Simulation summary

When Bi5InO6(NO3)4F2 (P2) is calculated with optB86b-vdW, the theoretical density is 6.59 g cm⁻³ and the energy above the convex hull of competing phases is 27 meV per atom.
When PbSiC2 (R3m) is calculated with DFT (r2SCAN), the theoretical density is 7.64 g cm⁻³ and the cohesive energy of the solid is 4.85 eV per atom.
When CrSi2-type tantalum digermanide is calculated with hybrid DFT (HSE06), the theoretical density is 11.31 g cm⁻³ and the energy above the convex hull of competing phases is -18 meV per atom. Measurements on it find a density of 11.392 g/cm³ (CrSi2 type, X-ray density).
We ran r²SCAN+rVV10 on ZnInAl2AsSe4 (C2) and found that its theoretical density is 4.67 g cm⁻³, its energy above the convex hull of competing phases is 38 meV per atom and its cohesive energy of the solid is 3.66 eV per atom.
We ran DFT (r2SCAN) on La3Sc2Al3O12 (Ia-3d) and found that its theoretical density is 5.03 g cm⁻³, its energy above the convex hull of competing phases is 24 meV per atom and its cohesive energy of the solid is 6.89 eV per atom.
We ran DFT (r2SCAN) on CaTi2MoN4 (P63/mmc) and found that its theoretical density is 5.67 g cm⁻³, its energy above the convex hull of competing phases is 187 meV per atom, its cohesive energy of the solid is 5.86 eV per atom and its DOS at the Fermi level is 0.63 per eV per atom.
We ran DFT (r2SCAN) on PbSn3O8 (P-421m) and found that its theoretical density is 7.61 g cm⁻³, its energy above the convex hull of competing phases is 9 meV per atom and its cohesive energy of the solid is 4.54 eV per atom.
We ran DFT (r2SCAN) on BaSrCaH4F2 (I4mm) and found that its theoretical density is 3.38 g cm⁻³, its energy above the convex hull of competing phases is 60 meV per atom and its cohesive energy of the solid is 3.68 eV per atom.
We ran DFT (r2SCAN) on BaFe8Sc15S32 (R-3m) and found that its theoretical density is 3.21 g cm⁻³, its cohesive energy of the solid is 5.13 eV per atom and its DOS at the Fermi level is 0.347 per eV per atom.
We ran r²SCAN+rVV10 on Cs2Ba5S2 (P-3m1) and found that its theoretical density is 3.35 g cm⁻³, its energy above the convex hull of competing phases is 63 meV per atom, its cohesive energy of the solid is 3.12 eV per atom and its DOS at the Fermi level is 0.63 per eV per atom.
We ran r²SCAN+U+rVV10 on BiCu2O4 (I41/a) and found that its theoretical density is 8.27 g cm⁻³ and its energy above the convex hull of competing phases is 13 meV per atom.
When Y2CF2 (P-3m1) is calculated with r²SCAN+D4, the theoretical density is 5.18 g cm⁻³.
We ran DFT (r2SCAN) on Tl2HfO3 (Pnma) and found that its theoretical density is 8.06 g cm⁻³, its energy above the convex hull of competing phases is 52 meV per atom and its cohesive energy of the solid is 5.36 eV per atom.
When K3Y3AgMg4GaSe3S9 (P3) is calculated with DFT (r2SCAN), the theoretical density is 3.27 g cm⁻³, the energy above the convex hull of competing phases is 28 meV per atom and the cohesive energy of the solid is 4.27 eV per atom.
We ran DFT (r2SCAN) on Ti4Ge2N3 (P-3m1) and found that its theoretical density is 5.94 g cm⁻³, its energy above the convex hull of competing phases is 87 meV per atom, its cohesive energy of the solid is 5.90 eV per atom and its DOS at the Fermi level is 0.32 per eV per atom.
When CaAg6O8 (Fm-3m) is calculated with DFT (r2SCAN), the theoretical density is 5.56 g cm⁻³, the energy above the convex hull of competing phases is 32 meV per atom, the cohesive energy of the solid is 3.37 eV per atom and the DOS at the Fermi level is 0.50 per eV per atom.